With HSE, we obtain for O_{i} in ZnSn2O5 (Cmcm) an ε(2+/1+) − Ev of 0.48 eV, an Ec − ε(2+/1+) of 2.27 eV, an ε(1+/0) − Ev of 0.75 eV, a donor ionization energy (1+/0) of 1.99 eV, an ε(0/2-) − Ev of 2.04 eV and an Ec − ε(0/2-) of 0.70 eV.
With r²SCAN, we obtain for the (010) surface of Sc2Cu2Zn3 (C2/m) (ending in Sc2Cu2Zn3 over Sc2Cu2Zn3) a workfunction of 4.19 eV.
Calculations on Ba2VN3(021) surface (Cmce) (terminated by Ba over N, Ba, N, V, N and BaN2, from the bulk band edges) with r²SCAN yield an electron affinity (EA) of 0.44 eV.
With r2SCAN+rVV10 with HSE06 band edges, we obtain for V_{Mo} in copper(I) tetrathiomolybdate (P-42m) (in the growth that favours it most) a formation energy with the Fermi level at midgap of 1.95 eV.
With r²SCAN, we obtain for pyrite-type manganese diselenide (Pa-3) a shortest Se–Se distance of 2.39 angstrom and a minimum manganese–selenium bond distance d_min of 2.70 angstrom.
With r²SCAN, we obtain for SrCu4Sn2(310) surface (I4/mcm) (terminated by Cu over Sn) a γ_surf of 0.90 J/m^2.
With r²SCAN, we obtain for La5Ni6In11(110) surface (Cmmm) (terminated by a half layer of In over La and Ni) a workfunction of 3.26 eV.
With r2SCAN+U, we obtain for BaV4O9(101) surface (P2/c) (terminated by a half layer of BaO5 over 2 O) an ESS − EV (filled surface states) of 0.34 eV and a tensile surface stress τ averaged over in-plane directions of 0.1 N/m.
Calculations on the (010) surface of GaIrS (Pmn21) (ending in S over Ir, from the bulk band edges) with HSE yield an electron affinity (EA) of 5.72 eV.
With r²SCAN, we obtain for Pd5AlGe(100) surface (P4/mmm) (terminated by Pd2Al over Pd3Ge) a workfunction of 4.46 eV.
With r²SCAN, we obtain for (NH4)3Ga2(PO4)3(110) surface (C2/c) (terminated by HO over HO and N2H2P, from the bulk band edges) an E_vac − E_VBM of 6.68 eV.
Calculations on luzonite-type In0.25Ga0.75P(110) surface (terminated by P over 2 Ga and, on the other side, terminated by InGaP2 over P) with r²SCAN yield a γ_avg of 0.83 J/m^2, an onset of empty surface states below the bulk CB edge of 0.28 eV and a directionally averaged mean tensile surface stress f of 0.6 N/m.